DFT results

The reaction P-O + NH3 → P-NH2 + H-O of one molecule with one P-O bond in B- and P-doped silica glass with B:P:Si = 3:2:14 (simulated as Si28B6P4O75) (single representative site, bond length 1.57 Å, bond angle 138° at the leaving O, nearest neighbors 4 O for the attacked P and 1 P and 1 Si for the leaving O) was studied in r2SCAN+rVV10 (remark: the glass is a bond-switching model), where its zero-point energy correction to the reaction energy (relative to the free gas and the empty glass) equals 0.10 eV.
CH3CH(CH3)NCHCHNH adsorbed on Ni/Si-terminated NiSi(111) was studied in rev-vdW-DF2 (remark: this method missed its lab check; the surface itself rearranges), where its E_ads (negative if bound) equals -3.61 eV and its E_f [CH4(g)/NH3(g)/H2(g) reference] equals 2.92 eV.
Interstitial C in 4H-SiC [P63mc] (net spin 0 μB at charge +2 and 1 μB at charge +1) was studied in r2SCAN, where its mass-weighted displacement ΔQ between charge states +2 and +1 equals 1.00 amu^½ Å and its largest shift in atomic position between the relaxed +2 and +1 charge states equals 0.08 Å.
Within r2SCAN, a N interstitial in alpha-aluminum(III) oxide (in the lowest-lying minimum on its diffusion path) (remark: depends on the cell's size; not checked against measurements) is found to have a defect relaxation volume in charge state +3 at E_F = E_VBM of 11.6 Å^3 and a V_rel (q = +3, E_F = CBM) of 35.5 Å^3.
the acid–base equilibrium C7H4NO4⁻ ⇌ H⁺ + C7H3NO4²⁻ in aqueous medium (ligand, in any protonation state: dipicolinate) was studied in ωB97M-V/SMD//B3LYP-D4 with 12 explicit outer waters (remark: the method's mean absolute error on like measurements is 1.1 log units; a structure keeps a stray imaginary mode), where its −log K_a at 25 °C equals 5.4 and its standard reaction free energy ΔG° at 25 °C equals 30.8 kJ mol⁻¹.
Within ωB97M-V//ωB97X-D3(BJ), gaseous ZrF4(NH3) (name: amminetetrafluorozirconium) is found to have an energy change of the cation on relaxation from the neutral geometry (cation consists of weakly bound fragments) of -2.40 eV.
Within r2SCAN+rVV10, one H2O molecule in Si2N2O glass (lowest-energy interstitial site of one cell, centre 2.23 Å from the nearest pristine host atom, shortest contact with the host H···N 1.69 Å, static configuration) (remark: a learned potential made the glass; for the intact gas, which may also react with the glass) is found to have a sum of the net Bader charges of the molecule's atoms of -0.06 e, a maximum bond length in the molecule of 1.006 Å, a Δr_max of the host atoms of 0.22 Å and a strain energy of the glass network of 0.69 eV.
Within PBE0-D3(BJ)//ωB97X-D3(BJ), the gas-phase ion-pair formation e⁻ + SiH3CH2SiH2Me → SiH3CH2SiHCH3⁺ (rearranged) + H⁻ + e⁻ (parent molecule: 1,3-disilabutane) (remark: not checked against measurements) is found to have a thermochemical threshold E_th(0 K) of 9.38 eV.